PBEsol on r2SCAN geometries gives Zr impurity in Ti2N (dititanium nitride) in P42/mnm (element-rich limits at μi = μi(pure element) or where a vacancy formation energy reaches zero, other compounds neglected) (remark: the same calculation in r2SCAN missed its lab check) an equilibrium activation energy Q for diffusion via Ti vacancies in the Ti-rich limit, measured from its lowest-energy site of 6.30 eV and an equilibrium activation energy Q for diffusion via Ti vacancies in the N-rich limit, measured from its lowest-energy site of 4.10 eV.